DFT results

We ran DFT (LDA) on Ti3Ge (Pm-3n, #223) (remark: without LO-TO splitting) and found that its highest Γ-point phonon frequency is 321 cm^-1. When C4F6 (R-3m, #166) (+3% equibiaxial strain in (0001), other strain components zero) is calculated with SevenNet-l3i5+D3(BJ) (machine-learned potential) (remark: without LO-TO splitting), the highest Γ-point phonon frequency is 2077 cm^-1. We ran DFT (PBEsol) on NiMgC2O6 (R-3, #148) (remark: without LO-TO splitting) and found that its highest Γ-point phonon frequency is 1436 cm^-1. We ran PET-MAD-S 1.6 (machine-learned potential) on GaBSi4As2 (I-4, #82) (remark: without LO-TO splitting) and found that its highest Γ-point phonon frequency is 685 cm^-1. We ran PET-MAD-S 1.6 (machine-learned potential) on NiFr2F6 (Fm-3m, #225) (remark: without LO-TO splitting) and found that its highest Γ-point phonon frequency is 624 cm^-1. We ran PET-OMat-S (machine-learned potential) on Ag4AuIn3 (P2/m) (remark: without LO-TO splitting) and found that its highest Γ-point phonon frequency is 130 cm^-1. When NbRu8 (I4/mmm) is calculated with PET-MAD-S 1.6 (machine-learned potential) (remark: without LO-TO splitting), the highest Γ-point phonon frequency is 215 cm^-1. When In4KRb3As4H4 (R3m, #160) is calculated with PET-OMAD-S (machine-learned potential) (remark: without LO-TO splitting), the highest Γ-point phonon frequency is 1402 cm^-1. We ran SevenNet-0 (machine-learned potential) on Hg5CrNi2O8 (P4/mmm) (remark: without LO-TO splitting) and found that its highest Γ-point phonon frequency is 533 cm^-1. When AlTa5 (Cmmm, #65) is calculated with EAM (force field) (remark: doubtful: it relaxed to a cell whose proportions differ from the given one's by over 8%; without LO-TO splitting), the highest Γ-point phonon frequency is 259 cm^-1. When ZnSnSSe (Pmmn, #59) is calculated with DFT (PBEsol) (remark: without LO-TO splitting), the highest Γ-point phonon frequency is 216 cm^-1. When WZrO4 (I41/amd, #141) is calculated with DFT (PBEsol) (remark: without LO-TO splitting), the highest Γ-point phonon frequency is 612 cm^-1. When SnZnNa2Cl6 (R3, #146) is calculated with DFT (PBEsol) (remark: without LO-TO splitting), the highest Γ-point phonon frequency is 258 cm^-1. We ran PET-MAD-S 1.6+D3(BJ) (machine-learned potential) on AuCuK2C4 (P4/mmm, #123) (remark: without LO-TO splitting) and found that its highest Γ-point phonon frequency is 1969 cm^-1. We ran DFT (PBEsol) on V3Ta5N8 (Amm2, #38) (remark: without LO-TO splitting) and found that its highest Γ-point phonon frequency is 724 cm^-1. We ran SevenNet-l3i5 (machine-learned potential) on MnCaNa2P2O8 (P-3m1, #164) (remark: without LO-TO splitting) and found that its highest Γ-point phonon frequency is 1108 cm^-1.